DFT results

Within r2SCAN ΔSCF on r2SCAN+rVV10 geometries, a surface Ti atom (bonded to 8 Si, and to Cl of the adsorbate; level with the adsorbate-free surface's top heavy atom; one of 2 alike) beside reacted TaCl5 (split into Cl4Ta (on Si and Ti) and Cl (on Ti)) on bare C54-TiSi2(001) (coverage 0.64 per nm²) (remark: its lab check passed, but had no case like this; the thin slab distorts; the surface is metastable, as it has a lower form; other products may be lower) is found to have a Ti 2p3/2 CLS relative to the substrate component of 0.61 eV, an initial-state term of ΔEB(Ti 2p3/2) relative to the substrate line of 0.95 eV and a final-state component of the Ti 2p3/2 CLS (referenced to the substrate line) of -0.34 eV.

A surface Ti atom (bonded to 5 N, and to O of the adsorbate; 0.1 Å below the adsorbate-free surface's top heavy atom; one of 4 alike) beside intact adsorbed Hf(OMe)4 on clean TiN(100) surface (coverage 0.86 per nm²) was studied in r2SCAN ΔSCF on r2SCAN+rVV10 geometries (remark: its lab check passed, but had no case like this), where its Ti 2p3/2 CLS relative to the substrate component equals 0.08 eV, its initial-state term of ΔEB(Ti 2p3/2) relative to the substrate line equals 0.16 eV and its final-state component of the Ti 2p3/2 CLS (referenced to the substrate line) equals -0.08 eV.

Within r2SCAN ΔSCF on r2SCAN+rVV10 geometries, a Ti atom (in C9H21O3Ti; bonded to 3 O, and to 2 O of the surface) of the adsorbed product of the step O-H* + Ti(OiPr)4 → O-Ti(OiPr)3* + iPrOH on (001)-oriented anatase TiO2 after surface hydroxylation (4.7 × 10¹⁴ terminal OH groups/cm²) (coverage 0.78 per nm²) (remark: not checked against measurements; the real surface's full reconstruction is left out; the product may have lower forms; less sure for a transition metal in a compound) is found to have a core-level Ti 2p3/2 binding-energy shift (relative to Ti bonded to 4 O in gaseous Ti(OiPr)4) of 0.23 eV, an initial-state part of the Ti 2p3/2 shift (relative to Ti bonded to 4 O in gaseous Ti(OiPr)4) of 1.29 eV and a final-state (screening) part of the Ti 2p3/2 shift (relative to Ti bonded to 4 O in gaseous Ti(OiPr)4) of -1.06 eV.